DFT (r2SCAN) run on 3C-SiC (F-43m) containing 1.5×10²¹ cm⁻³ of substitutional Tl_C (3.12% of the C sublattice), periodically doped with neutral impurities, r2SCAN cell parameters from before doping, excluding SOC (remark: not checked against measurements) finished: calculated centroid of the majority-spin Tl p-derived in-gap level, measured from the valence band maximum = 1.57 eV, calculated bottom of the majority-spin thallium p level in the gap above the valence band edge = 1.19 eV, calculated top of the majority-spin Tl p level in the gap above the valence band edge = 1.87 eV, degree of filling of the majority-spin thallium p level in the forbidden gap = 100 %, on-site Tl contribution to the majority-channel Tl p state in the forbidden gap = 30 %